{"compound": "Pd1 Pt2 Ti3", "space_group": "No. 65", "method": "DFT (r2SCAN)", "cell volume per atom [Å³/atom]": 15.4}
{"compound": "Cr2 O5 Ti1", "space_group": "No. 15", "method": "r2SCAN+U", "cell volume per atom [Å³/atom]": 10.2}